PBEsol+D3 run on Ba2CaS3 (P-3m1), La substituting for Ba, 25% La (remark: doubtful) finished: net spin moment of the cell = 0.222 μB, largest spin moment on one atom = 0.101 μB
DFT (PBEsol) run on CoPdNi2 (Cm), neutral Co-on-Pd antisite, 36-atom cell (remark: doubtful) finished: net spin moment of the cell = 31.44 μB
HSE06 hybrid DFT run on CsGdZnTe3 (Cmcm), neutral v_Gd, cell size N_atoms = 36 finished: net spin moment of the cell = 34 μB, largest spin moment on one atom = 7.065 μB
TM run on chalcopyrite silver aluminium telluride, Mo_Ag, sublattice concentration 1/8 finished: net spin moment of the cell = 5 μB, largest spin moment on one atom = 3.363 μB
HSE06 hybrid DFT run on chalcopyrite CuInS2 (I-42d), Rh substituting for Cu, 1 in 8 finished: net spin moment of the cell = 2 μB, largest spin moment on one atom = 1.315 μB
OFR2 run on Zn3Ga2Si3N8 (Cmm2), Al_Zn (4-fold site), sublattice concentration 1/6 (remark: doubtful) finished: net spin moment of the cell = 0.407 μB, largest spin moment on one atom = 0.032 μB
DFT (PBEsol) run on RbGaCr2O8 (C2/m), Sr_Rb, sublattice concentration 1/4 finished: net spin moment of the cell = 1 μB, largest spin moment on one atom = 0.185 μB
r2SCAN+rVV10 run on Sn3O4 (P21/c), Cu substituting for Sn (6-fold site), 1 in 12 (remark: doubtful: the moment doesn't fit the electron count, so bands are partly filled on this k-mesh) finished: net spin moment of the cell = 1.804 μB, largest spin moment on one atom = 0.994 μB
DFT (PBEsol) run on ordered Cd0.375Zn0.625Se (Pmm2), neutral H_i, cell size N_atoms = 32 (remark: doubtful: the moment doesn't fit the electron count, so bands are partly filled on this k-mesh) finished: net spin moment of the cell = 0.875 μB, largest spin moment on one atom = 0.340 μB
HSE06 hybrid DFT run on Cs2NaTlF6 (Fm-3m), O substituting for F, 16.7% O finished: net spin moment of the cell = 1 μB, largest spin moment on one atom = 0.971 μB
r2SCAN+D4 run on monazite-type BiPO4 (P21/c), Si substituting for P, 25% Si finished: net spin moment of the cell = 0.957 μB, largest spin moment on one atom = 0.188 μB
DFT (PBEsol) run on Na5HCl4 (I4/mmm), neutral Na vacancy (next to 2 Cl and 4 H), 30-atom cell finished: net spin moment of the cell = 1 μB, largest spin moment on one atom = 0.856 μB